First-principles data

| Crystal | Space group | Case | Theory | Remark | Result |
|---|---|---|---|---|---|
| an isolated pair of neutral Be and Rb atoms | - | lowest electronic state found, relative to the separate atoms | scalar-relativistic Hartree-Fock | not checked against measurements | interaction energy at a separation of 0.35 Å 939.1 eV; interaction energy at a separation of 0.4 Å 679.7 eV; interaction energy at a separation of 0.45 Å 498.5 eV; interaction energy at a separation of 0.5 Å 372.8 eV; interaction energy at a separation of 0.6 Å 222.4 eV; interaction energy at a separation of 0.7 Å 143.2 eV |
| amorphous SiO2 with a surface fluorine density of 4.1 nm⁻² | - | surface Si atom (bonded to 3 O, and to O of the adsorbate; 3.4 Å below the adsorbate-free surface's top heavy atom) beside reacted MeCHO (inserted into a surface Si-O bond), at a coverage of 0.69/nm² | HSE06 ΔSCF on r2SCAN+rVV10 geometries | its lab check passed, but had no case like this; one small patch, and a learned potential made the glass; the surface is metastable, as it has a lower form; other products may be lower | BE(Si 2p3/2) relative to E_vac of the surface prior to adsorption (single-line experimental calibration) 109.23 eV; Si 2p3/2 BE shift from the substrate signal -0.34 eV |
| gas-phase reaction SiCl2(CH3)2 → SiCl(CH2)(CH3) + HCl | - | - | r2SCAN-D4//PBE0-D3(BJ) | not checked against measurements | ΔrH(298 K) 332.4 kJ mol⁻¹ |
| the aqueous equilibrium [Co(H2O)6]³⁺ + SO4²⁻ ⇌ [Co(SO4)(H2O)5]⁺ + H2O | - | ligand, in any protonation state: sulfate | ωB97M-V/SMD//B3LYP-D4 with 12 explicit outer waters plus a DLPNO-CCSD(T) correction found without them | the same calculation in ωB97M-V/SMD missed its lab check; the method's mean absolute error on like measurements is 2.3 log units | log10 of the association constant at 25 °C 10.4 |
| cubic InP | F-43m | Be–H complex (Be_{In}–H_{i}), charge state 0, C_3v symmetry | r2SCAN | further local modes may be missing | length of the H–P bond at the defect center in a supercell of 64 lattice sites with single-k-point sampling 1.417 Å; length of the Be–H bond at the defect center in a supercell of 64 lattice sites with single-k-point sampling 2.072 Å; net integrated spin magnetization 0 Bohr magnetons |
| formation of C* and OH* from CH* and O* on the Co(0001) facet | - | - | rev-vdW-DF2 | - | length of the breaking C-H bond in the transition state 1.41 Å; length of the forming H-O bond in the transition state 1.30 Å; magnitude of the imaginary vibrational wavenumber at the saddle point, slab kept rigid 1646 1/cm; net Bader charge of the adsorbate at the transition state -1.29 e; change in forward activation energy on including zero-point energy -0.13 eV |
| interstitial H near the interface of amorphous Al2O3 on β-Ga2O3(-201) | - | 1.2 Å into the amorphous Al2O3 from interface 2, bonded to 1 O at charge +1, bonded to 1 Ga at charge -1 | TASK | one site in one model; a metastable level in HSE06; the same calculation in HSE06 missed its lab check | (0/-1) charge transition level above the VBM of β-Ga2O3 1.36 eV |
| an isolated pair of neutral Cr and Co atoms | - | lowest electronic state found, positive if the Co end is positive | scalar-relativistic r2SCAN | - | permanent dipole moment (PDM) at R = 0.5 Å -1.58 D; permanent dipole moment (PDM) at R = 0.6 Å -0.59 D; permanent dipole moment (PDM) at R = 0.7 Å -2.11 D; permanent dipole moment (PDM) at R = 0.8 Å -1.58 D; permanent dipole moment (PDM) at R = 0.9 Å -2.09 D; permanent dipole moment (PDM) at R = 1 Å -2.05 D |